Calculated properties

formula & system & functional & remark & mean length of the stretching bonds [Å] \\
\hline
α-cristobalite SiO2(101) surface with 4.9 single silanol groups per nm² & band of the Si-O stretch of OH bonded to Si (mixed with the motion of the slab's own bonds; the higher in wavenumber of 2 such; one mode per cell) at the reacting site after the step O-SiH3* + H2O → O-SiH2(OH)* + H2 (earlier: SiH3(NiPr2) binds at O-H and loses NiPr2 as HNiPr2), cell area 1.6 nm² & PBEsol & the product may have lower forms & 1.625 \\
bare silicon (001) surface with a 2×1 reconstruction & band of the Si-H stretch of SiH2 bonded to C and Ge (2 modes per cell) at the reacting site after the step SiH3CH3(g) → SiH2CH3* + H* (at the two atoms of one dimer (bare Si and bare Ge)), cell area 2.4 nm² & PBEsol & the product may have lower forms & 1.501 \\